Computed values

| Compound | Space group | Case | Functional | Result |
|---|---|---|---|---|
| orthorhombic CaMgPd | Pnma | (112) face | r²SCAN | electron work function 3.36 eV |
| monoclinic Mn6Fe2Co | P21/m | - | r²SCAN | largest site-resolved magnetic moment 3.57 μ_B; magnetisation μ0M 0.00 T; magnitude of the spin polarisation P at the Fermi energy 0.00 % |
| monoclinic ordered AuTe0.5S0.5 | Cm | - | HSE | calculated Eg 0.00 eV |
| monoclinic Ni32B23S | Pm | spin-paired calculation | r²SCAN | mean atomic volume 8.3 Å³/atom |
| cubic Ta3Al2N | P4132 | interstitial Be | r²SCAN | ΔM_tot of the cell on adding one Be atom 0.00 μ_B |
| monoclinic Ta2NbTeI7 | Cm | - | HSE06+D3 | formation enthalpy -0.58 eV/atom |
| tetragonal Y2Ge2O7 | P41212 | - | r²SCAN | theoretical density 5.02 g/cm3; energy above the lowest-energy combination of other phases 8 meV/atom; cohesive energy 6.11 eV/atom |
| orthorhombic RbY3O5 | Pnma | - | HSE | calculated Eg 5.25 eV |
| CdBeO2 | I-42d | - | r²SCANh | formation enthalpy -2.01 eV/atom |
| Mn2Ge3O8 | C2/m | (100) surface | r²SCAN | surface energy per unit area 0.80 J m-2 |
| orthorhombic La3SbO7 | Cmcm | - | r²SCAN | self-trapped hole level depth 2.06 eV; self-trapping energy EST of a hole 0.589 eV |
| monoclinic Ba2Y2O5 | C2/m | Na atom occupying an Y lattice site | the study of a defect (r²SCAN, against HSE06's band edges, with one trapped carrier's self-interaction removed) | defect formation energy at mid-gap under the most favorable growth conditions 0.00 eV |